- a free-standing (111) film of 3 cation layers cut from monoclinic (P21/c) Hf0.5Zr0.5O2, Hf and Zr in alternate planes, bare: r²SCAN+rVV10 (remark: not checked against measurements; the k-mesh can miss a band edge) mean IE of the two faces 7.08 eV, electron affinity E$_{vac}$ − E$_C$ (avg. of both sides) 2.77 eV, theoretical band gap (counting any surface states) 4.30 eV
- surface reaction CHCHCHCHC(CH)O(ads) + O(ads) → CHCHCHCHC(C)O(ads) + OH(ads) on Ir(211): r²SCAN+rVV10//rev-vdW-DF2 (remark: the same calculation in rev-vdW-DF2 missed its lab check) activation barrier with respect to the separately adsorbed reactants 1.70 eV
- α-Al2O3 (space group R-3c), H on O's site, charge +1, no free-carrier scattering, 1e20 defects/cm³: r²SCAN + T-matrix and Boltzmann transport (remark: this method missed its lab check on dopants that give free carriers; the defect's scattering is probably a little low) in-plane (⊥ c) lattice thermal conductivity at 300 K 35.4 W m-1 K-1, κ$_L$ ∥ c at 300 K 37.0 W m-1 K-1
- an isolated pair of neutral Ni and In atoms, lowest electronic state found, head-on collision, by centre-of-mass energy: scalar-relativistic PBE0 (remark: not checked against measurements) turning-point distance for a collision energy of 1000 eV 0.616 Å, turning-point distance for a collision energy of 3000 eV 0.445 Å
- c-Si, O$_\text{Si}$, Δμ$_i$ = 0 for all elements, relative to the elemental phases: rev-vdW-DF2 with HSE06 band edges (remark: not checked against measurements) defect formation energy with E$_F$ halfway between the VBM and CBM -0.78 eV, favored charge state for the Fermi level at the gap center 0.00 e
- amorphous InGaZnO4 (cooled at 3 K/ps), In atom (bonded to 6 O; 3.43 Å from the defect) at an O vacancy (charge +2; the missing O was bonded to 1 In, 1 Ga and 2 Zn; nearest metals Zn at 2.1 Å, Zn at 2.2 Å, Ga at 2.2 Å, In at 2.3 Å and Ga at 2.9 Å): r²SCAN (remark: not checked against measurements; a learned potential made the glass; without the cell's charged background, about 0.2 eV higher per unit of positive charge; with the core hole its sign may differ) ΔE$_B$(In 1s, initial state) with respect to the pristine-film In average -0.09 eV, ΔE$_B$(In 1s, initial state) with respect to the same site in the defect-free cell -0.12 eV
- amorphous oxide of In and Zn in the atomic ratio 1:1, O atom (bonded to 2 In and 1 Zn; 2.86 Å from the defect) at an O vacancy (charge 0; the missing O was bonded to 2 In and 1 Zn; nearest metals In at 1.7 Å, Zn at 2.0 Å, In at 2.2 Å, In at 3.1 Å and Zn at 3.8 Å): LAK on r²SCAN geometries (remark: such values missed their lab check; a learned potential made the glass) ¹⁷O quadrupolar coupling constant C_Q 5.35 MHz
- Rh (space group Fm-3m), Ti on Rh's site next to a vacancy of Rh, in the lowest form on its migration path: r²SCAN (remark: a rival form or path lies close; the same calculation in PBEsol missed its lab check) trace of the relaxation volume tensor -3.7 Å3
- the reaction Ru(CH2CCH2)* → Ru* + CH2CCH2* on Ru(0001): r²SCAN+rVV10//rev-vdW-DF2 (remark: this method puts whole depositions too far uphill) energy change of the surface reaction, each species adsorbed on its own -0.03 eV
- reaction Mo(CH2CHCH2)Cp(CO)2* → Mo(CH2CHCH)Cp(CO)2* + H* on Mo(110) precovered with 2.9 CH2CHCH2 per nm², slab area 1.75 × 10⁻¹⁴ cm² per cell: harmonic transition-state theory on r²SCAN+rVV10//rev-vdW-DF2 (remark: the same calculation in rev-vdW-DF2 missed its lab check on clean surfaces' barriers; the layer rearranges into a higher form than its reference, and a lower one may exist; an adsorbed state may be short-lived; the search may have missed a lower arrangement of the layer; only an estimate, as no saddle converged; may be too fast, as any rise to the separated fragments isn't counted) base-10 logarithm of the forward reaction rate constant in s⁻¹ at 200 °C 11.1, base-10 logarithm of the forward reaction rate constant in s⁻¹ at 300 °C 11.5, base-10 logarithm of the forward reaction rate constant in s⁻¹ at 400 °C 11.7
- gas-phase reaction Al(CH3O)(CH3)2 → AlH(CH3)2 + HCHO: ωB97M-V//PBE0-D3(BJ) (remark: this method missed its lab check) ΔH_298K of reaction 226.0 kJ mol⁻¹
- gas-phase DEA pathway of AsCl$_2$(SH) with AsCl$_2$⁻ as the ionic fragment and SH as the neutral fragment: r²SCAN-D4//ωB97X-D3(BJ) (remark: not checked against measurements; a ground state's spin is unsure) thermochemical reaction threshold ΔE(0 K) 0.83 eV
- gas-phase dissociative ionization e⁻ + GaMe2(OPh) → GaMe2 + OPh⁺ + 2 e⁻: ωB97M-V//ωB97X-D3(BJ) (remark: not checked against measurements) thermochemical reaction threshold ΔE(0 K) 12.02 eV
- bare cobalt(0001), reaction Ru(EtCp)2 → Ru(EtCp)* + EtCp* (Ru(EtCp)2 = bis(ethylcyclopentadienyl)ruthenium) at a full inhibitor layer of aniline (bound by aniline → C6H6N* + ½ H2; 2.0 per nm²), 1.47 nm² of surface per supercell: r²SCAN+rVV10 (remark: not checked against measurements; from a constrained structure, not a true saddle; the inhibitors move aside, over an unknown barrier) ΔE‡ relative to the separated reactants 1.05 eV, barrier height measured from the adsorbed state 1.92 eV, shift of the transition-state energy by the inhibitor, inhibited less uninhibited surface, each at its best site 1.67 eV
- O vacancy near the interface of nitrided SiO2 on Si(001), 5.0 Å into the amorphous SiO2 from interface 1, total charge 0, reaction: Si-Si + H2 → Si-H + H-Si: r²SCAN+rVV10 (remark: one path at one site in one model; not checked against measurements) initial-state energy, E$_{IS}$, with the lone neutral site and H$_2$ in the gas phase as the energy zero -0.12 eV, transition-state energy relative to the isolated neutral site and gas-phase H$_2$ 2.23 eV, energy change from the isolated neutral site and gaseous H$_2$ to the final state 0.05 eV
- amorphous HfO$_2$ with 6.7 OH per 100 Å² of surface, bis(cyclopentadienyl)dimethylhafnium adsorbed on a full inhibitor layer of trimethoxy(propyl)silane (bound by Si(nPr)(OMe)3 + H* → SiC5H13O2* + CH4O; 2.5 per nm²), 1.19 nm² of surface per supercell: r²SCAN+rVV10 (remark: not checked against measurements; one patch of a glass that a learned potential made) molecular adsorption energy (negative if bound) -0.66 eV